First-principles data

Crystal, Case, Functional, Remark, Result
gas-phase reaction InCl3 + H2O → InCl2(OH) + HCl, -, CCSD(T)//PBE0-D3(BJ), not checked against measurements, "reaction enthalpy change, ΔH_rxn (298 K) 76.5 kJ/mol"
gas-phase reaction SnCl3(OEt) → SnHCl3 + MeCHO, -, ωB97M(2)//PBE0-D3(BJ), not checked against measurements, "reaction enthalpy change, ΔH_rxn (298 K) 84.9 kJ/mol"
the gas-phase abstraction Al(CH3)2Cl + Cl → Al(CH2)(CH3)Cl + HCl, -, CCSD(T)//ωB97X-D3(BJ), -, enthalpy change from reactants to products at 298 K -16.6 kJ/mol
the gas-phase reaction Ge2H6 + NH3 → GeH2(GeH3)(NH2) + H2, -, r²SCAN-D4//PBE0-D3(BJ), not checked against measurements, "reaction enthalpy change, ΔH_rxn (298 K) 17.9 kJ/mol"
gas-phase reaction SiI3CH2CHCH2 → SiI2CHCHCH2 + HI, -, CCSD(T)//PBE0-D3(BJ), not checked against measurements, molar enthalpy of reaction at 298 K 278.5 kJ/mol
the gas-phase reaction Al(dmap)Cl2 → Al(CH3N(CH2)CH3)Cl2 + CH3CHO, dmap: 1-dimethylamino-2-propoxide, PBE0-D3(BJ), not checked against measurements, "molar enthalpy of reaction at 298 K 274.3 kJ/mol; ΔS_reaction (T = 298 K, P = 1 bar) 203 J/(mol K)"
gas-phase reaction Te(OiPr)2 + H2O → Te(OH)(OiPr) + iPrOH, -, PBE0-D3(BJ), not checked against measurements, "reaction enthalpy change, ΔH_rxn (298 K) 12.7 kJ/mol; entropy of reaction, ΔS_rxn (T = 298 K, P = 1 bar) 42 J/(mol K)"
the gas-phase protolysis InCl3 + CH3OH → In(CH3O)Cl2 + HCl, -, CCSD(T)//ωB97X-D3(BJ), -, enthalpy change from reactants to products at 298 K 75.0 kJ/mol
gas-phase reaction ZrCp2Me2 + HF → ZrCp2MeF + CH4, -, ωB97M(2)//PBE0-D3(BJ), not checked against measurements, "reaction enthalpy change, ΔH_rxn (298 K) -215.6 kJ/mol"
gas-phase reaction Al(iPr-amd)Cl2 → Al(CH3CH(CH3)NC(CH3)NCHCH3)Cl2 + CH3, "iPr-amd: N,N'-diisopropylacetamidinate", ωB97M(2)//PBE0-D3(BJ), not checked against measurements, molar enthalpy of reaction at 298 K 338.1 kJ/mol
gas-phase reaction cyclo[C(CH3)CH2CH2CH2CH] → cyclo[C(CH3)CHCH2CHCH] + H2, -, r²SCAN+rVV10//PBE0-D3(BJ), not checked against measurements, molar enthalpy of reaction at 298 K 101.6 kJ/mol
gas-phase ligand exchange Cu(acac)2 + AlH(CH3)2 → CuH(acac) + Al(acac)(CH3)2, acac: acetylacetonate, PBE0-D3(BJ)//ωB97X-D3(BJ), not checked against measurements, enthalpy change from reactants to products at 298 K -108.3 kJ/mol
the gas-phase protolysis Rh(acac)(cod) + HCl → Rh(cod)Cl + Hacac, "Hacac: acetylacetone (enol), acac: acetylacetonate, cod: 1,5-cyclooctadiene", r²SCAN-D4//ωB97X-D3(BJ), the same calculation in ωB97M-V missed its lab check on transition metals' reaction enthalpies, enthalpy change from reactants to products at 298 K 51.3 kJ/mol
gas-phase reaction HfI4 + C6H5OH → Hf(OC6H5)I3 + HI, "second reactant: a molecular model of a phenolic hydroxyl; surface modeled: an oxidised carbon mask, or a resist", r²SCAN-D4//ωB97X-D3(BJ), not checked against measurements, enthalpy change from reactants to products at 298 K -17.5 kJ/mol
gas-phase reaction Hf(CH3)2Cp2 → Hf(cyclo[CCHCHCHCH])(CH3)Cp + CH4, -, RPBE//PBE0-D3(BJ), not checked against measurements, molar enthalpy of reaction at 298 K 168.6 kJ/mol
reaction MoOCl4(g) + SiH2Cl2(g) → MoO(SiHCl2)Cl3(g) + HCl(g), -, ωB97M-V//ωB97X-D3(BJ), not checked against measurements, enthalpy change from reactants to products at 298 K 12.7 kJ/mol; Gibbs free energy of the products relative to the reactants at 100 °C and 1 bar 16.6 kJ/mol; Gibbs free energy of the products relative to the reactants at 200 °C and 1 bar 18.2 kJ/mol; Gibbs free energy of the products relative to the reactants at 300 °C and 1 bar 19.8 kJ/mol; Gibbs free energy of the products relative to the reactants at 400 °C and 1 bar 21.4 kJ/mol
gas-phase reaction Ir(thd)(chd) + H2 → IrH(chd) + Hthd, "chd: 1,3-cyclohexadiene, thd: 2,2,6,6-tetramethyl-3,5-heptanedionato", ωB97M-V//PBE0-D3(BJ), not checked against measurements, "reaction enthalpy change, ΔH_rxn (298 K) 158.1 kJ/mol; Gibbs free energy of reaction at 298 K and 1 bar 133 kJ/mol; Gibbs free energy of reaction at 500 K and 1 bar 115 kJ/mol; Gibbs free energy of reaction at 700 K and 1 bar 97 kJ/mol"
gas-phase reaction SiH3N(C(CH3)(NCH3))(CH3) → HMe-amd + SiH2, "HMe-amd: N,N'-dimethylacetamidine", ωB97M-V//PBE0-D3(BJ), not checked against measurements, molar enthalpy of reaction at 298 K 269.7 kJ/mol
gas-phase ligand exchange IrCp(CO)2 + Al(CH3)3 → Ir(CH3)(CO)2 + Al(CH3)2Cp, -, CCSD(T)//ωB97X-D3(BJ), not checked against measurements, enthalpy change from reactants to products at 298 K 184.8 kJ/mol
gas-phase reaction SiH3(NMe2) + NH3 → SiH3(NH2) + HNMe2, -, r²SCAN-D4//PBE0-D3(BJ), not checked against measurements, "reaction enthalpy change, ΔH_rxn (298 K) 3.4 kJ/mol"
the gas-phase ligand exchange SiHCl3 + SiH(CH3)3 → SiH2Cl2 + SiCl(CH3)3, -, PW6B95-D3(BJ)//ωB97X-D3(BJ), not checked against measurements, enthalpy change from reactants to products at 298 K -20.0 kJ/mol
the gas-phase reaction Al(CH3CH(CH2)CH3)2Cl → AlCl + CH3CH(CH3)CH2CH2CH(CH3)CH3, -, r²SCAN+rVV10//PBE0-D3(BJ), not checked against measurements, molar enthalpy of reaction at 298 K 112.7 kJ/mol
gas-phase oxidative addition Rh(C2H4)Cp + CH4 → RhH(C2H4)(CH3)Cp, -, PW6B95-D3(BJ)//ωB97X-D3(BJ), the same calculation in ωB97M-V missed its lab check on transition metals' reaction enthalpies, enthalpy change from reactants to products at 298 K -16.9 kJ/mol
gas-phase reaction MoOCl → MoCl + O, -, r²SCAN-D4//PBE0-D3(BJ), not checked against measurements, molar enthalpy of reaction at 298 K 611.3 kJ/mol